CoS5U2 [C2/c]
functional: r2SCAN
site moments (Co): 1.16 μB
site moments (U): 1.87 μB

Pb3S2Se [C2/c]
functional: r2SCAN+rVV10
band centre from the valence band top (filled shells, S 3p): -2.72 eV

Ba2Pd4Sb3Sc [P-4m2]
functional: r2SCAN
permittivity at 633 nm (ε1): -0.07
permittivity at 633 nm (ε2): 10

Y4SnAsS2 [Imma]
functional: r2SCAN
states at the Fermi level per eV per atom of its element (Y 4d): 0.43
states at the Fermi level per eV per atom of its element (Sn 5s): 0.002
states at the Fermi level per eV per atom of its element (Sn 5p): 0.28
states at the Fermi level per eV per atom of its element (As 4s): 0.002
states at the Fermi level per eV per atom of its element (As 4p): 0.074
states at the Fermi level per eV per atom of its element (S 3p): 0.061

BCo2IrSc [P4/mmm]
functional: r2SCAN
resistivity times mean free path along worst axis: 26.6 ×10⁻¹⁶ Ω m²

Fe3Ni4Pd [Pmma]
functional: r2SCAN
states at the Fermi level: 0.46 per eV per atom

CSe5Zr4 [C2/m]
functional: HSE06
calculated band gap: 0.00 eV

In3La2Y [P4/mmm]
functional: r2SCAN
states at the Fermi level per eV per atom of its element (La 5d): 0.59
states at the Fermi level per eV per atom of its element (La 4f): 0.082
states at the Fermi level per eV per atom of its element (Y 4d): 0.53
states at the Fermi level per eV per atom of its element (In 5s): 0.049
states at the Fermi level per eV per atom of its element (In 5p): 0.22